Simulation summary

r2SCAN+rVV10 gives Pca2_1 ZrO2:(Y,Ga) with 3.12% Y and 3.12% Ga on the cation sublattice and 1.56% charge-compensating V_O on the O sublattice (fully relaxed, single Zr30YGaO63 SQS) a Q_Bader(Y), mean of 2.25 e, a Q_Bader(Zr), mean of 2.69 e, a Q_Bader(Ga), mean of 1.99 e and a Q_Bader(O), mean of -1.35 e.

r2SCAN+rVV10 gives ZrO2:Y (tetragonal P42/nmc, 12.5 cat.% Y, compensating V_O at 3.12% of O sites, dopants sequentially filling adjacent cation planes ⊥ polar-phase c axis) (Zr28Y4O62 supercell, cell shape and volume relaxed to zero stress) a Q_Bader(Y), mean of 2.26 e, a Q_Bader(Zr), mean of 2.69 e and a Q_Bader(O), mean of -1.36 e.

r2SCAN+rVV10 predicts that ZrO2:Y (6.25 cat%) in the monoclinic P21/c phase with compensating V_O on 1.56% of sites (fully relaxed, single Zr30Y2O63 SQS) has a Q_Bader(Y), mean of 2.24 e, a Q_Bader(Zr), mean of 2.68 e and a Q_Bader(O), mean of -1.35 e.

r2SCAN+rVV10 gives monoclinic HfO2 of space group P21/c doped with Y at a 3.12% cation-site fraction and F at a 1.56% anion-site fraction (fully relaxed, single Hf31YO63F SQS) a Q_Bader(Y), mean of 2.25 e, a Q_Bader(Hf), mean of 2.72 e, a Q_Bader(O), mean of -1.36 e and a Q_Bader(F), mean of -0.81 e.

r2SCAN+rVV10 gives polar orthorhombic (Pca21) Hf0.5Zr0.5O2 with Y on 6.25% of the cation sites, compensating vacancies on 1.56% of the O sites and uncompensated vacancies on 3.12% of the O sites (stress-free, one quasi-random Hf15Zr15Y2O61 cell) a Q_Bader(Y), mean of 2.23 e, a Q_Bader(Hf), mean of 2.66 e, a Q_Bader(Zr), mean of 2.59 e and a Q_Bader(O), mean of -1.36 e.

r2SCAN+rVV10 gives Pca2_1 ZrO2:(Y,Si) with 6.25% Y and 3.12% Si on the cation sublattice and 1.56% charge-compensating V_O on the O sublattice (fully relaxed, single Zr29Y2SiO63 SQS) a Q_Bader(Y), mean of 2.25 e, a Q_Bader(Zr), mean of 2.69 e, a Q_Bader(Si), mean of 3.30 e and a Q_Bader(O), mean of -1.36 e.

r2SCAN+rVV10 gives charge-compensated Y-doped tetragonal Hf0.5Zr0.5O2 (P42/nmc) with Y on 6.25% of cation sites and vacancies on 1.56% of O sites (polar-phase (001) in-plane lattice, ε∥ = +1%, this phase in its lowest-energy epitaxial orientation, single quasirandom Hf15Zr15Y2O63 supercell) (remark: the tetragonal cell is distorted, and is tetragonal only on average) a Q_Bader(Y), mean of 2.26 e, a Q_Bader(Hf), mean of 2.73 e, a Q_Bader(Zr), mean of 2.69 e and a Q_Bader(O), mean of -1.36 e.

r2SCAN+rVV10 predicts that HfO2 with the monoclinic P21/c structure and dual cation substitution by Y (3.12%) and Nb (3.12%) (fully relaxed, single Hf30YNbO64 SQS) has a Q_Bader(Y), mean of 2.24 e, a Q_Bader(Hf), mean of 2.72 e, a Q_Bader(Nb), mean of 2.88 e and a Q_Bader(O), mean of -1.36 e.

r2SCAN+rVV10 predicts that Hf0.25Zr0.75O2:Y (12.5 cat%) in the monoclinic P21/c phase with compensating V_O on 3.12% of sites (fully relaxed, single Zr21Hf7Y4O62 SQS) has a Q_Bader(Y), mean of 2.24 e, a Q_Bader(Zr), mean of 2.67 e, a Q_Bader(Hf), mean of 2.72 e and a Q_Bader(O), mean of -1.36 e.

r2SCAN+rVV10 gives polar o-ZrO2 with 6.25% of the cations replaced by Y and 1.56% of the O sites left vacant as compensation (polar-phase (111) in-plane lattice, ε∥ = +1%, this phase in its lowest-energy epitaxial orientation, single quasirandom Zr30Y2O63 supercell) a Q_Bader(Y), mean of 2.24 e, a Q_Bader(Zr), mean of 2.69 e and a Q_Bader(O), mean of -1.35 e.

r2SCAN+rVV10 gives charge-compensated Y-doped tetragonal HfO2 (P42/nmc) with Y on 12.5% of cation sites and vacancies on 3.12% of O sites (polar-phase (001) in-plane lattice, ε∥ = 0%, this phase in its lowest-energy epitaxial orientation, single quasirandom Hf28Y4O62 supercell) (remark: the tetragonal cell is distorted, and is tetragonal only on average) a Q_Bader(Y), mean of 2.26 e, a Q_Bader(Hf), mean of 2.73 e and a Q_Bader(O), mean of -1.38 e.

r2SCAN+rVV10 gives antipolar Pbca HfO2 co-doped with 3.12% Y and 3.12% Gd on the cation sublattice and charge-compensated by 1.56% vacancies on the O sublattice (fully relaxed, single Hf30YGdO63 SQS) a Q_Bader(Y), mean of 2.25 e, a Q_Bader(Hf), mean of 2.73 e, a Q_Bader(Gd), mean of 2.18 e and a Q_Bader(O), mean of -1.37 e.